First-principles data

crystal	symmetry	method	total magnetic moment per atom [μB per atom]
Ba2Sn2TeS3	Pc	r2SCAN meta-GGA	0.00
Sb4Te2Se	R-3m	DFT-LDA	0.00
Sn2TeS	Pmn2_1	DFT (PBE)	0.00
Pb2NbMoS4	P-6m2	vdW-DF3-opt2	0.00